First-principles data

compound  space group  system  method  remark  result
Hf2N2Se  P6_3/mmc  -  PET-OMat-S (machine-learned potential)  -  cell volume per atom 15.1 A^3/atom
TlSiS3  P-31m  -  rev-vdW-DF2  without LO-TO splitting  highest Γ-point phonon frequency 511 cm^-1
In3IrAu2  P4/mmm  on the lattice of Mg3IrAu2  MACE-MPA-0 (machine-learned potential)  -  lowest zone-center optical phonon frequency (negative if imaginary) 59.25 cm^-1
PbAgKF6  P312  -  HSE  -  cell volume per atom 19.7 A^3/atom
TiO2  Fd-3m  -  PBEsol+DMFT  -  largest long-lived d-shell local moment in the paramagnetic state 0.025 μB; highest instantaneous on-site magnetic moment of the d electrons 1.192 μB
Cu2Hf2Si2AsP  P4mm  -  r²SCAN-L  -  cell volume per atom 15.5 A^3/atom
CdLiAs  P6_3mc  -  PBEsol+D3(BJ)  doubtful: it includes the strain energy of another functional's geometry  formation energy per atom -0.38 eV per atom
Sn2Pr2O5S2  I4/mmm  -  HSE  doubtful  calculated E_gap 1.58 eV
Cd3Ti4  P6/mmm  using the Ti4In3 cell parameters  r²SCAN+D3(BJ)  -  D(E) averaged from about 0.2 eV below to about 0.2 eV above EF 0.852 states/eV per atom; spin polarization around the Fermi energy -6.17 %; maximum atom-resolved spin moment 0.863 μB
Na3KCsH5  Cm  -  PET-MAD-S 1.6 (machine-learned potential)  -  ω_max(Γ) of the simulation cell 845.1 cm^-1
Sc4InN5  I4/m  -  DFT-LDA  doubtful: it includes the strain energy of another functional's geometry  formation energy per atom -1.83 eV per atom
ZnCu2SiS2Se2  Fmm2  -2% equibiaxial strain in (001)  r²SCAN  -  calculated Eg (direct) 1.345 eV
ZrLa2MgO6  R3  -  GGA-PBEsol  -  mh* (harmonic average over directions) 1.202 mₑ; Voigt–Reuss–Hill shear modulus 67.63 GPa; E_Hill 168.9 GPa; elastic stiffness coefficient c11 260.2 GPa; elastic stiffness coefficient c12 118.9 GPa
PdSbAs  Pmn2_1  +0.8% equibiaxial strain in (001)  GGA-PBEsol  -  cell volume per atom 21.1 A^3/atom
TiSn2S2Se4  P3m1  -  HSE06+D3(BJ)  -  me* 0.71 mₑ
CsNaHgF6  P312  -  r²SCAN  -  cell volume per atom 21.0 A^3/atom
TaWCoRu5  Immm  -  r²SCAN  -  D(E) averaged from about 0.4 eV below to about 0.4 eV above EF 0.938 states/eV per atom; ω_max(Γ) of the simulation cell 259.2 cm^-1; energy of mixing ΔE_mix (reference states: Ta2CoRu5 and W2CoRu5, both in space group I4/mmm) -2.756 meV atom⁻¹
ordered Mg0.75Zn0.25O  P3m1  -0.75% equibiaxial strain in (0001)  r²SCAN  -  strain energy 1.166 meV atom⁻¹; mean biaxial stress (tension positive) -1.956 GPa
CeSH  P63/mmc  -  GGA-PBEsol  -  formation energy per atom -1.51 eV per atom
Ga4WHf  F-43m  -  r²SCAN  -  formation energy per atom 0.06 eV per atom
GaNaGeSe2S2  C2  -  GGA-PBEsol  -  total (electronic + ionic) dielectric constant 9.1
Ba3SrHf4O12  Amm2  +1.2% biaxial strain in the (001) plane  HSE12  -  calculated Eg (direct) 5.820 eV
SnHgYb  P6_3mc  +2% biaxial strain in (0001), no Poisson relaxation  MACE-MPA-0 (machine-learned potential)  without LO-TO splitting  highest Γ-point phonon frequency 117 cm^-1
Al3IrCo2  P4/mmm  -  GGA-PBEsol  -  calculated E_gap 0.00 eV